B2 ZrCu / r2SCAN meta-GGA / net moment 0.39 μB/atom
Ba3BiO [Pm-3m] / r2SCAN+rVV10 / net moment 0.00 μB/atom
Li₂GaNb₃O₁₀ [I-4m2] / GGA-PBEsol / net moment 0.00 μB/atom
ErGa₆ [P4/nbm] / r2SCAN meta-GGA (remark: 4f moments left out) / net moment 0.00 μB/atom
Ta₃Ru₂ [P4/m] / GGA-PBEsol / net moment 0.00 μB/atom
Nb2Te3 [P63/mmc] / rev-vdW-DF2 / net moment 0.00 μB/atom
NaAgAs₂ [Pna2₁] / r2SCAN meta-GGA / net moment 0.00 μB/atom
PbPtO₂ [Imma] / r2SCAN+rVV10 / net moment 0.00 μB/atom
BeWO₄ [F-43m] / HSE06 hybrid DFT / net moment 0.00 μB/atom
Gd₂MnIrB₄ [P2₁/m] / r2SCAN+rVV10 / net moment 1.47 μB/atom
Na₂Zn₃Ge₃P₄S₄ [P-4] / HSE06 hybrid DFT / net moment 0.00 μB/atom
In₃Se₄ [C2/m] / r2SCAN+rVV10 / net moment 0.00 μB/atom
CsIn₂Sb₂ [P-3m1] / r2SCAN+rVV10 / net moment 0.00 μB/atom
Zr₇MnCo₁₂ZnInSn₆ [R3m] / r2SCAN meta-GGA / net moment 0.09 μB/atom
Y4Sb3O12(AsO4) [C2] / r2SCAN meta-GGA / net moment 0.00 μB/atom
HgAl₂SiSb₄ [I-4] / r2SCAN meta-GGA / net moment 0.00 μB/atom
SrMnO₂ [R-3m] / r2SCAN+U / net moment 0.00 μB/atom
Zn₂Pt₂SnO₈ [Pm] / r2SCAN meta-GGA / net moment 0.00 μB/atom
Mn2TiO6 [C2/m] / r2SCAN+U / net moment 0.00 μB/atom
Li₂CoFeO₄ [P2/m] / r2SCAN+U / net moment 0.00 μB/atom
NaScB₄ [P6/mmm] / r2SCAN meta-GGA / net moment 0.00 μB/atom
TlCdSbS₃ [Pmn2₁] / r2SCAN meta-GGA / net moment 0.00 μB/atom
AlSb(BO₃)₂ [C2] / rev-vdW-DF2 / net moment 0.00 μB/atom
ordered BaIn₁.₅Ga₀.₅P₂ [P3m1] / r2SCAN+rVV10 / net moment 0.00 μB/atom
Zn₄Ta₂O₉ [P-3c1] / r2SCAN meta-GGA / net moment 0.00 μB/atom
Tl₂TiWO₆ [Imma] / HSE06 hybrid DFT / net moment 0.00 μB/atom
Sr4Hf3Si(BO3)8 [R-3] / r2SCAN meta-GGA / net moment 0.00 μB/atom
BaCa2Bi3 [P-62m] / rev-vdW-DF2 / net moment 0.00 μB/atom
Cu₁₂Ti₅O₁₆ [I23] / r2SCAN meta-GGA / net moment 0.00 μB/atom
YNbO₄ [P2/c] / r2SCAN+rVV10 / net moment 0.00 μB/atom
Ta₂Fe₃AlSb [R3m] / r2SCAN meta-GGA / net moment 0.00 μB/atom
Lu2PtTe2 [R-3m] / r2SCAN+rVV10 / net moment 0.00 μB/atom